{"compound": "silicon", "system": "gallium substitutional next to a chromium interstitial, charge 0, spin 5/2, about C3v symmetry, nucleus: Si with 4 Si at 2.32 to 2.35 Å, 4.82 Å from the atom with the most spin, mean of 3 alike", "method": "HSE06", "remark": "the isotropic part lacks core polarization", "²⁹Si HFC A_xx (principal value of smallest magnitude) [MHz]": -5.00, "²⁹Si hyperfine parameter A_2 (principal values ordered by magnitude) [MHz]": -5.00, "²⁹Si HF tensor principal value A_ii (largest in magnitude) [MHz]": -5.96}
{"compound": "polar Pca2_1 Hf0.5Zr0.5O2(001) slab between the Ti faces of two TiN(111) electrodes shorted together", "system": "8 cation planes thick, ordered alloy, rock-salt TiN strained to fit the film, abrupt single-domain model, polarization counted from cubic fluorite, with 1/2 O removed and 1/2 F added for each outermost cation at its top interface, at the top electrode", "method": "LDA on r2SCAN+rVV10 geometries", "remark": "the same calculation in r2SCAN+rVV10 missed its lab check; includes any change in the interface's bonding", "change in electron Schottky barrier height on polarization reversal (P away from minus toward the electrode) [eV]": 0.11}
{"compound": "YF2(H2O)-OY(OH)2(H2O) cluster model of Y2O3 at the second transition state of yttrium–oxygen bond scission by HF2⁻ in aqueous medium", "system": "3 further explicit waters, etchant at 1 mol/L, a path on which the metal first binds the new group; at this point: Y-F forms", "method": "B3LYP-D4/C-PCM", "magnitude of the imaginary vibrational frequency [cm-1]": 89}
{"compound": "amorphous In-Zn mixed oxide with a molar In-to-Zn ratio of 2:1", "system": "O atom (neighbours Zn at 2.05 Å (which has 5 O), In at 2.13 Å (6 O), In at 2.15 Å (6 O), In at 2.17 Å (6 O)), quenched structure 3, no defects", "method": "r2SCAN", "remark": "not checked against measurements; a learned potential made the glass", "initial-state ΔBE(O 1s) vs. the O mean in the defect-free film [eV]": -0.05}
{"compound": "Ti-substituted Pca2₁ HfO2, 6.25% of cation sites", "system": "Hf30Ti2O64 SQS supercell, one configuration, matched to the polar phase's (001) plane at +1% biaxial strain, own lowest-energy orientation", "method": "PBEsol", "remark": "not checked against measurements", "energy above the polar Pca2_1 film [meV per formula unit]": -4.6}
{"compound": "amorphous Ga-Zn mixed oxide with a molar Ga-to-Zn ratio of 5:1", "system": "Ga atom (bonded to 4 O; 3.88 Å from the defect) at interstitial H (charge +1; as a hydroxyl; nearest metals Ga at 2.3 Å, Zn at 2.4 Å, Zn at 2.8 Å, Ga at 3.0 Å and Ga at 3.3 Å)", "method": "r2SCAN", "remark": "not checked against measurements; a learned potential made the glass; without the cell's charged background, about 0.2 eV higher per unit of positive charge; with the core hole its sign may differ", "initial-state ΔBE(Ga 1s) vs. the Ga mean in the defect-free film [eV]": -0.23, "initial-state gallium 1s core-electron binding energy minus that of the same atom without the defect [eV]": 0.11}
{"compound": "a shorted capacitor of polar (Pca21) Hf0.5Zr0.5O2 (111) between Rh(111) electrodes", "system": "10 cation planes thick, ordered alloy, fcc Rh strained to fit the film, abrupt single-domain model, polarization counted from cubic fluorite", "method": "PBEsol on r2SCAN+rVV10 geometries", "remark": "the same calculation in HSE06 missed its lab check", "E_C − E_F at the interface that the polarisation points away from [eV]": 1.80, "Φ_n (P pointing toward the interface) [eV]": 1.89, "φ_Bp at the interface where P points from the electrode into the film [eV]": 2.22, "φ_Bp at the interface where P points from the film into the electrode [eV]": 2.13}
{"compound": "vacancy on an O site near the interface of nitrided SiO2 with Si(001)", "system": "Δz = 0.9 Å into Si from interface 1, site with coordination 2 (all Si)", "method": "HSE06", "remark": "one site in one model", "net spin magnetic moment in charge state -2 [Bohr magnetons]": 0.00, "R_min(Si-Si) across the vacancy (charge -2) [angstrom]": 4.19}
{"compound": "AlCl3* dissociation into AlCl2* and Cl* on Al-terminated RuAl(100) with 13.0 preadsorbed F atoms per nm²", "system": "cell cross-section 1.07 nm^2", "method": "RPBE//rev-vdW-DF2", "remark": "the barrier may be too high, as the path starts above the reactants' lowest state; the saddle has no imaginary mode on a rigid slab; the surface itself rearranges; the layer rearranges into a higher form than its reference, and a lower one may exist; it binds differently on the clean surface; the clean surface's value is doubtful", "change in transition-state energy from the clean surface, with both energies relative to the gas [eV]": 1.55}
{"compound": "Ge(OH)–OGeOH + H2O (aqueous Ge–O cleavage, GeO cluster model)", "system": "associative route in pure H₂O, 3 explicit waters in addition to the reactants", "method": "ωB97M-V/SMD//B3LYP-D4", "remark": "this method missed its lab check", "Gibbs free energy of association of the separated reactants into the reactant complex at 25 °C [kJ/mol]": 21.9, "ΔG of the first intermediate (adduct) vs. separated reactants at 25 °C [kJ/mol]": -7.2, "Gibbs free energy of TS2 (3 H transfers) relative to the separated reactants at 25 °C [kJ/mol]": 29.1, "G(INT2, adduct) − G(separated reactants) at 25 °C [kJ/mol]": -3.1, "Gibbs energy of the third transition state relative to the separated reactants (Ge-O forms and Ge-O breaks, 25 °C) [kJ/mol]": 11.2, "Gibbs free energy of the product complex relative to the separated reactants at 25 °C [kJ/mol]": 0.4}
{"compound": "Ir/Ir(111), single adatom at a B-type step with alternating Ir and Zn edge atoms", "method": "transition-state theory on PBEsol with r2SCAN+rVV10's prefactor", "remark": "the same calculation in r2SCAN+rVV10 missed its lab check on barriers; the adatom is metastable, as it's lower once it enters or rearranges the surface; the added element's arrangement is assumed", "single-path rate of terrace migration by hopping at 25 °C [s⁻¹]": 220000}
{"compound": "HZO", "space_group": "Pc", "system": "magnesium on the hafnium site next to tantalum on the hafnium site, polar o-phase, (001) planes stacked Hf/Zr/Hf/Zr, q = -1", "method": "r2SCAN", "Bader charge of one O atom 0.9 Å from the defect center [e]": -1.24, "Bader charge of one O atom 2.1 Å from the defect center [e]": -1.34, "Bader charge of one O atom 2.4 Å from the defect center [e]": -1.35, "Bader charge of one O atom 2.5 Å from the defect center [e]": -1.29, "Bader charge of one O atom 2.6 Å from the defect center [e]": -1.31, "Bader charge of one O atom 2.7 Å from the defect center [e]": -1.33}
{"compound": "amorphous SiO2 with 4.1 Si-CH3 per nm²", "system": "one impact of a neutral 25 eV Ar atom, incident along the normal, aimed at a point 0.1 Å from the middle of the widest gap between the top atoms, on a line that passes 1.83 Å from O 1.7 Å below the top and 1.53 Å from O 2.5 Å below the top, slab at 0 K, at maximum force on the projectile", "method": "r2SCAN", "remark": "not checked against measurements; one trajectory, not a mean; a learned potential made the glass", "potential energy referenced to the undisturbed surface and a distant projectile [eV]": 11.81}
{"compound": "SiH2I2* dissociation into SiHI2* and H* on Si-terminated NbSi2(10-12) with 5.2 preadsorbed I atoms per nm²", "system": "cell cross-section 1.53 nm^2", "method": "harmonic transition-state theory on RPBE//rev-vdW-DF2", "remark": "the surface itself rearranges; the reactant is unbound in this method, so this means little", "decadic logarithm of the forward rate coefficient in s⁻¹ at 200 °C": 2.5, "decadic logarithm of the forward rate coefficient in s⁻¹ at 300 °C": 4.2, "decadic logarithm of the forward rate coefficient in s⁻¹ at 400 °C": 5.4}
{"compound": "amorphous InGaZnO4 bearing 6.9 OH groups per square nanometer", "system": "surface O atom (bonded to Zn and 2 Ga, and to Zr of the adsorbate; 0.5 Å below the adsorbate-free surface's top heavy atom) beside the adsorbed product of the step O-H* + O-Zr(C5H5)(NMe2)2* → (O)2Zr(C5H5)(NMe2)* + HNMe2 (earlier: ZrCp(NMe2)3 binds at O-H and loses NMe2 as HNMe2), at a coverage of 0.86/nm²", "method": "r2SCAN on r2SCAN+rVV10 geometries", "remark": "one small patch, and a learned potential made the glass; the surface is metastable, as it has a lower form; the product may have lower forms", "Bader effective charge of oxygen in the ground state [e]": -1.32, "Q_Bader of O (final state, incl. core-hole charge) [e]": -0.82}
{"compound": "molybdenum", "space_group": "Im-3m", "system": "C_i–S_Mo defect pair, pair at 1.77 Å in a cell of 108 lattice sites, no bridging host atoms, 5 Mo in the first shell of C", "method": "r2SCAN", "change in total relaxation volume on association of the two defects [Å3]": -3.4, "largest displacement among the host lattice atoms [angstrom]": 0.15, "C Bader charge [e]": -1.24, "closest C-Mo contact [angstrom]": 2.13, "S Bader charge [e]": -0.66, "closest S-Mo contact [angstrom]": 2.40}
{"compound": "aluminum nitride", "space_group": "P63mc", "system": "substitutional Si on the Al site at a perfect basal ⟨a⟩ screw dislocation, Burgers vector 1/3⟨11-20⟩, line along ⟨11-20⟩, core structure: shuffle set, in the middle of a six-membered ring, one defect per 12.4 Å of line", "method": "r2SCAN", "nearest-neighbor distance of Si in bulk, q = +1 [angstrom]": 1.77, "net charge on the silicon atom from Löwdin population analysis, for the bulk defect with total charge +1 [e]": 1.47}
{"compound": "gallium phosphide", "system": "silicon on the gallium site next to a hydrogen interstitial, charge 0, C3v symmetry, local vibrational mode: the 2nd highest of 4, a bend or wag of H across its bond to Si, 2-fold degenerate", "method": "r2SCAN", "Δω_harm (H→D at the defect) [cm-1]": -273.4, "harmonic frequency ratio r = ω(H)/ω(D) for deuterium substitution of the defect's hydrogen": 1.398}
{"compound": "single Ca atom on free-standing ML 1H-WSe2 with a pair of nearest-neighbour vacant Se columns", "method": "HSE06+rVV10 on r2SCAN+rVV10 geometries", "remark": "the same calculation in r2SCAN+rVV10 missed its lab check", "E_bind at the most favourable binding site, free-atom reference, positive when bound [eV]": 3.84, "energy at the most stable site relative to an adatom on the pristine sheet [eV]": -3.09}
{"compound": "Ru(cymene)(chd) adsorbed on Ru(0001) precovered with 5.7 CO per nm²", "system": "1.59 nm² cell, chd: 1,3-cyclohexadiene, cymene: p-cymene", "method": "RPBE//rev-vdW-DF2", "remark": "the same calculation in rev-vdW-DF2 missed its lab check on clean surfaces", "E_ad (negative = bound) [eV]": 1.80, "change in E_ads with respect to the pristine surface (positive = less strongly bound) [eV]": 0.76}
{"compound": "an extra Y atom in amorphous Ni50Zr50", "system": "relaxed from the largest voids, mean over sites", "method": "PBEsol on r2SCAN geometries", "remark": "not checked against measurements; a learned potential made the glass", "formation energy in the Y-rich limit (bulk Y reference) [eV]": 0.70, "E_sol at the TS of the minimum-barrier hop (vs. bulk Y) [eV]": 2.08}
{"compound": "beta-gallium oxide", "system": "calcium on the gallium site next to a missing oxygen atom, charge 0, spin 1/2, on the O site with 3 Ga at a mean 1.91 Å and the Ga site with 6 O at a mean 2.00 Å, about C1 symmetry, nucleus: Ca with 5 O at 2.14 to 2.31 Å, part of the defect, 3.21 Å from the atom with the most spin", "method": "r2SCAN on HSE06 geometries", "remark": "this charge is never the stable one", "quadrupole coupling constant e²qQ/h of ⁴³Ca [MHz]": -7.06, "net spin within the atom's Voronoi cell [electrons]": 0.087}
{"compound": "(010)-oriented 180° domain boundary in polar orthorhombic HfO2, space group Pca2_1", "system": "in-register polar layers with reversed tetragonal pattern (locally Pbca), a strained 0%, b strained -1.5%", "method": "LDA on r2SCAN+rVV10 geometries", "remark": "not checked against measurements", "σ_DW [mJ/m²]": -56.6, "energy barrier for collective wall migration by one step (O remains in its cation tetrahedron) [mJ/m²]": 590.9}
{"compound": "(100) LiF", "system": "ligand transfer F* + AlCl3 → Cl* + AlFCl2, which hands Cl to a top Li atom (originally bonded to 5 F), 1.18 nm^2 surface supercell", "method": "rev-vdW-DF2//r2SCAN+rVV10", "remark": "r2SCAN+rVV10 missed its lab check on barriers; a higher saddle may lie on the way; a lower path may exist", "reaction barrier with respect to the adsorbed reactant [eV]": 0.92, "apparent activation barrier relative to the separated reactants [eV]": -0.68, "E_a,rev (from the adsorbed products) [eV]": 0.70, "overall energy barrier, desorption included (largest energy rise from any state to any later state) [eV]": 1.72}